First-principles data

[r²SCAN] Bi-substituted SiGe (F-43m, 0.926% Bi occupancy on the Si site, 2.2×10²⁰ cm⁻³), non-SOC calculation, ordered alloy host at its undoped r2SCAN lattice constants, periodic neutral impurity array (remark: the same calculation in HSE06 missed its lab check): optical effective mass (undoped host with as many electrons in rigid bands) = 0.315 m_e, unscreened plasma energy (undoped host with as many electrons in rigid bands) = 0.974 eV
[TASK on r²SCAN geometries] gallium-doped silicon (Fd-3m) with a substitutional dopant concentration of 2.3×10²⁰ cm⁻³ (0.463 at.%), neutral dopants arranged periodically, fixed undoped r2SCAN cell, without spin-orbit interaction (remark: the same calculation in HSE06 missed its lab check): optical effective mass (undoped host with as many holes in rigid bands) = 0.305 m_e, unscreened plasma energy (undoped host with as many holes in rigid bands) = 1.02 eV
[TASK on r²SCAN+rVV10 geometries] 2H-WS₂ (P63/mmc) with a substitutional Ta_W density of 7.7×10²⁰ cm⁻³ (4.17% of the W sublattice), bulk layered structure, periodically repeated neutral impurities, r2SCAN+rVV10 lattice of the pure host, spin-orbit coupling not included (remark: the same calculation in HSE06 missed its lab check): optical effective mass (undoped host with as many holes in rigid bands) = 0.760 m_e, unscreened plasma energy (undoped host with as many holes in rigid bands) = 1.18 eV
[LAK on r²SCAN geometries] tellurium-doped silicon (Fd-3m) with a substitutional dopant concentration of 3.9×10²⁰ cm⁻³ (0.781 at.%), neutral dopants arranged periodically, fixed undoped r2SCAN cell, without spin-orbit interaction (remark: the same calculation in HSE06 missed its lab check): optical effective mass (undoped host with as many electrons in rigid bands) = 0.375 m_e, unscreened plasma energy (undoped host with as many electrons in rigid bands) = 1.69 eV
[LAK on r²SCAN+rVV10 geometries] 2H-MoSe2 (P63/mmc) with P on 1.56% of the Se sites (5.0×10²⁰ cm⁻³), bulk layered crystal, periodic array of neutral dopants, at the undoped r2SCAN+rVV10 lattice, no spin-orbit coupling (remark: the same calculation in HSE06 missed its lab check; the sampled k-points may miss some valleys): optical effective mass (undoped host with as many holes in jellium) = 0.988 m_e, unscreened plasma energy (undoped host with as many holes in jellium) = 0.839 eV
[r²SCAN] crystalline Si₃Ge (P-4m2) with 7.5×10²⁰ cm⁻³ of Te impurities at 6.25% Ge-site occupancy, non-SOC calculation, ordered alloy host at its undoped r2SCAN lattice constants, periodic neutral impurity array (remark: the same calculation in HSE06 missed its lab check): optical effective mass (undoped host with as many electrons in rigid bands) = 0.461 m_e, unscreened plasma energy (undoped host with as many electrons in rigid bands) = 2.12 eV
[TASK on r²SCAN geometries] Si₃Ge in the P-4m2 structure with 12.5% Bi occupancy of the Ge sublattice (1.5×10²¹ cm⁻³), non-SOC calculation, ordered alloy host at its undoped r2SCAN lattice constants, periodic neutral impurity array (remark: the same calculation in HSE06 missed its lab check; the sampled k-points may miss some valleys): optical effective mass (undoped host with as many electrons in jellium) = 0.450 m_e, unscreened plasma energy (undoped host with as many electrons in jellium) = 2.15 eV
[TASK on r²SCAN+rVV10 geometries] V-substituted 2H-WS₂ (P63/mmc, 2% of W replaced, N_V = 3.7×10²⁰ cm⁻³), bulk layered structure, periodically repeated neutral impurities, r2SCAN+rVV10 lattice of the pure host, spin-orbit coupling not included (remark: the same calculation in HSE06 missed its lab check): optical effective mass (undoped host with as many holes in rigid bands) = 0.686 m_e, unscreened plasma energy (undoped host with as many holes in rigid bands) = 0.860 eV
[TASK on r²SCAN geometries] Ga-doped SiGe (F-43m, 6.25% of Ge sites substituted, 1.5×10²¹ cm⁻³), non-SOC calculation, ordered alloy host at its undoped r2SCAN lattice constants, periodic neutral impurity array (remark: the same calculation in HSE06 missed its lab check): optical effective mass (undoped host with as many holes in rigid bands) = 0.321 m_e, unscreened plasma energy (undoped host with as many holes in rigid bands) = 2.51 eV
[r²SCAN] P-doped 4H-SiC (P6₃mc, 0.781% of C sites substituted, 3.8×10²⁰ cm⁻³), ordered array of neutral impurities on quasi-cubic (k) sites, 4 nearest-neighbor Si, pure host's r2SCAN lattice, local symmetry 3m, spin-orbit coupling neglected (remark: the same calculation in HSE06 missed its lab check; another form is close in energy, and other methods may prefer it): optical effective mass (undoped host with as many electrons in rigid bands) = 0.407 m_e, unscreened plasma energy (undoped host with as many electrons in rigid bands) = 1.13 eV
[TASK on r²SCAN geometries] 4H-SiC (P63mc) with P on 6.25% of the Si sites (3.0×10²¹ cm⁻³), periodic array of neutral dopants, site beside 4 C (quasi-cubic), at the undoped r2SCAN lattice, site symmetry 3m, no spin-orbit coupling (remark: the same calculation in HSE06 missed its lab check; another form is close in energy, and other methods may prefer it): optical effective mass (undoped host with as many electrons in rigid bands) = 0.490 m_e, unscreened plasma energy (undoped host with as many electrons in rigid bands) = 2.92 eV
[r²SCAN] Si3Ge (P-4m2) with Ga on 6.25% of the Ge sites (7.5×10²⁰ cm⁻³), ordered alloy, periodic array of neutral dopants, at the undoped r2SCAN lattice, no spin-orbit coupling (remark: the same calculation in HSE06 missed its lab check): optical effective mass (undoped host with as many holes in rigid bands) = 0.344 m_e, unscreened plasma energy (undoped host with as many holes in rigid bands) = 1.74 eV
[HSE06 on r²SCAN geometries] cubic SiC (3C, F-43m) with 3.7% of the carbon atoms replaced by bismuth (1.8×10²¹ cm⁻³), neutral dopants arranged periodically, fixed undoped r2SCAN cell, without spin-orbit interaction (remark: this method missed its lab check): optical effective mass (undoped host with as many electrons in rigid bands) = 0.371 m_e, unscreened plasma energy (undoped host with as many electrons in rigid bands) = 2.58 eV
[TASK on r²SCAN geometries] Al-doped SiGe (F-43m, 6.25% of Si sites substituted, 1.5×10²¹ cm⁻³), non-SOC calculation, ordered alloy host at its undoped r2SCAN lattice constants, periodic neutral impurity array (remark: the same calculation in HSE06 missed its lab check): optical effective mass (undoped host with as many holes in rigid bands) = 0.321 m_e, unscreened plasma energy (undoped host with as many holes in rigid bands) = 2.51 eV
[r²SCAN] Bi-doped SiGe (F-43m, 6.25% of Si sites substituted, 1.5×10²¹ cm⁻³), non-SOC calculation, ordered alloy host at its undoped r2SCAN lattice constants, periodic neutral impurity array (remark: the same calculation in HSE06 missed its lab check): optical effective mass (undoped host with as many electrons in rigid bands) = 0.393 m_e, unscreened plasma energy (undoped host with as many electrons in rigid bands) = 2.27 eV
[LAK on r²SCAN geometries] N-doped 4H-SiC (P6₃mc, 1.56% of C sites substituted, 7.6×10²⁰ cm⁻³), ordered array of neutral impurities on quasi-cubic (k) sites, 4 nearest-neighbor Si, pure host's r2SCAN lattice, local symmetry 3m, spin-orbit coupling neglected (remark: the same calculation in HSE06 missed its lab check; another form is close in energy, and other methods may prefer it): optical effective mass (undoped host with as many electrons in rigid bands) = 0.433 m_e, unscreened plasma energy (undoped host with as many electrons in rigid bands) = 1.55 eV